{"compound": "a regular As-As bond with added N near the interface of Al2O3 on As-terminated In0.5Ga0.5As(001)", "system": "1.2 Å into the In0.5Ga0.5As from interface 1, the upper As-terminated (001) face of In0.5Ga0.5As against Al2O3", "method": "HSE06", "remark": "one site in one model; this method missed its lab check", "Fermi-contact term A_iso for As-75, atom of highest spin density, q = 0 [MHz]": 93.7}